DFT results

| formula | symmetry | theory | shear modulus [GPa] | Young's modulus [GPa] |
|---|---|---|---|---|
| monoclinic Li4Sn3Se8 | C2/m, No. 12 | DFT-r2SCAN | 24 | 59 |
| Rb2RuONBr5 | Pnma | r²SCAN+rVV10 | 8 | 20 |
| tetragonal Hf2Cu2Ga3 | I4/mmm, No. 139 | DFT-r2SCAN | 59 | 154 |
| triclinic La16YNi7Ir8O48 | P-1, No. 2 | r²SCAN+U | 54 | 146 |
| orthorhombic FeCoSi | Pnma, No. 62 | DFT-PBEsol | 116 | 300 |
| NiSb2O6 | P42/mnm | DFT-r2SCAN | 102 | 263 |
| TaNiB | P-62m | DFT-r2SCAN | 148 | 379 |
| Zr26PtP27 | Fm-3m | DFT-PBEsol | 78 | 198 |
| triclinic BaMo(PO4)2 | P-1, No. 2 | r²SCAN+U | 37 | 94 |
| 1T-titanium disulfide | - | r²SCAN+D4 | 28 | 69 |
| trigonal Pt3P2S8 | P-3m1, No. 164 | DFT-r2SCAN | 7 | 18 |
| HfMo7S16 | Cm | r²SCAN+D4 | 36 | 88 |
| Zr4AlN2 | Cmcm | DFT-r2SCAN | 100 | 250 |
| Y4RhAg | F-43m | r²SCAN+rVV10 | 26 | 68 |
| tetragonal ordered Mg0.25Zn0.75Te | I-42m, No. 121 | DFT-r2SCAN | 21 | 55 |
| orthorhombic Mg2ZnSe2S | Cmc21, No. 36 | DFT-r2SCAN | 21 | 57 |